Simulation summary

compound & symmetry & case & method & remark & result \\
\hline
YbPdPtPb intermetallic & P4/mmm & superlattice with a 1 + 1 repeat & MACE-MPA-0 (machine-learned potential) & - & K$_0$ 70 GPa \\
Sr$_2$Au intermetallic & Fm$\bar{3}$m & - & PBEsol & - & DOS within ~0.4 eV of E$_F$ 0.937 states/eV per atom \\
cesium lanthanum sulfide CsLaS$_2$ & R$\bar{3}$m & - & B1WC & - & calculated band gap E$_g$ 3.35 eV \\
WV$_2$Re$_2$Al intermetallic & Imm2 & superlattice with a 1 + 1 repeat & MACE-MPA-0 (machine-learned potential) & - & formation energy from the elements -0.01 eV/atom \\
As$_2$PY$_3$ & I4/mmm & - & r2SCAN & - & mass per unit volume 5.135 g cm⁻³; mean distance to the closest neighbouring atom 2.869 Å; a 4.087 Å; c lattice constant 17.33 Å; average distance between As and its 6 nearest neighbours 2.896 Å \\
Ca$_2$GeN$_4$Si & I$\bar{4}$ & - & HSE06 & - & calculated band gap E$_g$ 5.07 eV \\
scandium indium nitride ScInN$_2$ & Pmn2$_1$ & superlattice with a 2 + 2 repeat & r2SCAN & - & electron effective mass m* 0.35 m₀ \\
CdHgRu4P2 & C2/m & 2 + 2 superlattice & r2SCAN & - & average volume per atom 15.5 Å3/atom \\
HfZrCu2Ga2 & P-6m2 & 2 + 2 superlattice & PBEsol & - & Θ$_D$ (elastic) 373.9 K \\
Mo$_6$AlPt intermetallic & P$\bar{4}$m2 & superlattice with a 2 + 2 repeat & PBEsol & - & average volume per atom 15.1 Å3/atom \\
BrClIn$_2$ & Pmmn & superlattice with a 4 + 4 repeat & r2SCAN & doubtful: it includes the strain energy of another functional's geometry & formation energy from the elements -0.84 eV/atom \\
rubidium silver gold carbide Rb$_2$AgAuC$_4$ & P$\bar{4}$m2 & superlattice with a 2 + 2 repeat & r2SCAN & - & directional harmonic mean hole mass ⟨1/m$_h$*⟩⁻¹ 0.799 m₀ \\
tantalum molybdenum tungsten nitride Ta$_2$MoWN$_2$ & P2$_1$/m & superlattice with a 2 + 2 repeat & MS2 & - & DOS within ~0.4 eV of E$_F$ 0.261 states/eV per atom \\
RuPt$_4$Au intermetallic & Amm2 & - & PBEsol & - & DOS within ~0.4 eV of E$_F$ 1.362 states/eV per atom \\
magnesium hafnium niobium carbide MgHfNbC & P2/m & superlattice with a 1 + 1 repeat & OFR2 & - & calculated band gap E$_g$ 0.00 eV \\
MoW & P4/nmm & 4 + 4 superlattice & EAM (force field) & - & K$_0$ 288 GPa \\